At the r2SCAN meta-GGA level, hexagonal Tc3Os (P6_3/mmc) shows a bulk elastic modulus of 350 GPa.

According to r2SCAN meta-GGA, U2Pd2Sn (P4/mbm) has a bulk elastic modulus of 96 GPa.

According to r2SCAN+rVV10, orthorhombic Tl2AgCuTe2 (Pmc2_1) has a bulk elastic modulus of 48 GPa.

According to r2SCAN meta-GGA, LaCoSn2 (Cmcm) has a bulk elastic modulus of 85 GPa.

At the r2SCAN+U level, triclinic Li2VIO7 (P-1) shows a bulk elastic modulus of 70 GPa.

At the r2SCAN meta-GGA level, orthorhombic CsU2O6Cl (Cmmm) shows a bulk elastic modulus of 29 GPa.

According to r2SCAN meta-GGA, rhombohedral Eu2Ir5P2 (R-3m) has a bulk elastic modulus of 186 GPa.

According to GGA-PBE, spinel NiCo2S4 has a bulk elastic modulus of 128 GPa.

According to r2SCAN meta-GGA, CsPt2Ga2 (I4/mmm) has a bulk elastic modulus of 20 GPa.

According to r2SCAN meta-GGA, orthorhombic Hf3Ga2 (Cmmm) has a bulk elastic modulus of 122 GPa.

According to r2SCAN meta-GGA, orthorhombic TiBi2 (Fddd) has a bulk elastic modulus of 79 GPa.

At the r2SCAN meta-GGA level, hexagonal ScPtIn (P-62m) (NSP calculation) shows a bulk elastic modulus of 120 GPa.

According to GGA-PBE, Hf4TiGa3 (I4/mcm) has a bulk elastic modulus of 118 GPa.

According to r2SCAN+rVV10, monoclinic CuMnO2(OH)2 (Pm) has a bulk elastic modulus of 126 GPa.

At the r2SCAN meta-GGA level, tetragonal Fe4Ni5Ge3 (P4/mmm) shows a bulk elastic modulus of 185 GPa.

At the GGA-PBE level, Y2Pd2In (P4/mbm) shows a bulk elastic modulus of 85 GPa.